Calculated properties

The (S_{O}–Zr_{Si}) defect complex in α-quartz silicon(IV) oxide (charge +1, spin 1/2, about C1 symmetry, nucleus: O with 1 Si at 1.61 Å and 1 Zr at 1.94 Å, 2.82 Å from the atom with the most spin) was studied in DD-PBE0 on HSE06 geometries, where its isotropic ¹⁷O hyperfine coupling a equals -14.9 MHz, its axial ¹⁷O hyperfine coupling b (A∥ = a + 2b) equals -4.40 MHz, its quadrupole coupling eQVzz/h of ¹⁷O equals -2.88 MHz and its net spin on the atom (in its Voronoi cell) equals 0.028 electrons. Within DD-PBE0 on HSE06 geometries, the (Nb_{Hf}–Vac_{O}) defect complex in m-hafnium(IV) oxide (charge -1, spin 1, on the O site with 4 Hf at a mean 2.20 Å, about C1 symmetry, nucleus: O with 3 Hf at 2.14 to 2.17 Å and 1 Nb at 2.24 Å, 2.24 Å from the atom with the most spin) is found to have an isotropic ¹⁷O hyperfine coupling a of 0.87 MHz, an axial ¹⁷O hyperfine coupling b (A∥ = a + 2b) of 1.87 MHz and a net spin on the atom (in its Voronoi cell) of 0.065 electrons. Within PBEsol on HSE06 geometries, the (Ga_{Al}–Mg_{Al}) defect complex in α-aluminum(III) oxide [R-3c] (charge 0, spin 1/2, about C1 symmetry, nucleus: O with 4 Al at 1.88 to 2.03 Å, 2.48 Å from the atom with the most spin) is found to have an isotropic ¹⁷O hyperfine coupling a of -11.2 MHz, an axial ¹⁷O hyperfine coupling b (A∥ = a + 2b) of -25.8 MHz, a quadrupole coupling eQVzz/h of ¹⁷O of -1.10 MHz and a net spin on the atom (in its Voronoi cell) of 0.160 electrons. The Pt_{Zr} defect in baddeleyite (zirconium(IV) oxide) (charge -3, spin 1/2, about C1 symmetry, nucleus: O with 3 Zr at 2.10 to 2.19 Å and 1 Pt at 2.33 Å, 2.33 Å from the atom with the most spin) was studied in HSE06 (remark: this charge is never the stable one), where its isotropic ¹⁷O hyperfine coupling a equals -86.5 MHz, its axial ¹⁷O hyperfine coupling b (A∥ = a + 2b) equals -23.7 MHz, its quadrupole coupling eQVzz/h of ¹⁷O equals -1.64 MHz, its field-gradient asymmetry η equals 0.82, its net spin on the atom (in its Voronoi cell) equals 0.148 electrons and its net s spin on the atom (in its PAW sphere) equals 0.010 electrons. Within r²SCAN on HSE06 geometries, the (Al_{Zr}–Al_{Zr}) defect complex in ordered Hf0.5Zr0.5O2 [Pc] (polar orthorhombic phase, Hf and Zr in alternate (001) planes, charge -1, spin 1/2, about C1 symmetry, nucleus: O with 1 Al at 1.86 Å, 1 Hf at 2.14 Å and 1 Zr at 2.29 Å, 2.85 Å from the atom with the most spin) (remark: this charge is never the stable one; in a test radical the isotropic part was over 25% off the all-electron value) is found to have an isotropic ¹⁷O hyperfine coupling a of -8.61 MHz and an axial ¹⁷O hyperfine coupling b (A∥ = a + 2b) of -7.34 MHz. The Bi_{Ga} defect in β-gallium sesquioxide (charge +1, spin 1/2, on the Ga site with 6 O at a mean 2.00 Å, about Cs symmetry, nucleus: O with 2 Ga at 1.86 to 1.97 Å and 1 Bi at 2.14 Å, 2.14 Å from the atom with the most spin, mean of 2 alike) was studied in PBEsol on HSE06 geometries, where its isotropic ¹⁷O hyperfine coupling a equals -53.3 MHz, its axial ¹⁷O hyperfine coupling b (A∥ = a + 2b) equals -22.5 MHz, its quadrupole coupling eQVzz/h of ¹⁷O equals 5.30 MHz and its net spin on the atom (in its Voronoi cell) equals 0.140 electrons. Within DD-PBE0 on HSE06 geometries, the Ni_{Zn} defect in zinc monoxide (ZnO) (charge 0, spin 1, about Cs symmetry, nucleus: O with 4 Zn at 1.97 to 1.98 Å, 4.97 Å from the atom with the most spin, mean of 2 alike) is found to have an isotropic ¹⁷O hyperfine coupling a of -0.60 MHz, an axial ¹⁷O hyperfine coupling b (A∥ = a + 2b) of -0.21 MHz, a quadrupole coupling eQVzz/h of ¹⁷O of -0.12 MHz and a net spin on the atom (in its Voronoi cell) of 0.002 electrons. Within r²SCAN on HSE06 geometries, the Co_{Hf} defect in hafnium(IV) silicate (HfSiO4) [I4_1/amd] (charge -2, spin 3/2, about Cs symmetry, nucleus: O with 1 Si at 1.60 Å and 1 Hf at 2.03 Å, 2.33 Å from the atom with the most spin, mean of 2 alike) (remark: in a test radical the isotropic part was over 25% off the all-electron value) is found to have an isotropic ¹⁷O hyperfine coupling a of -7.02 MHz and an axial ¹⁷O hyperfine coupling b (A∥ = a + 2b) of -2.16 MHz.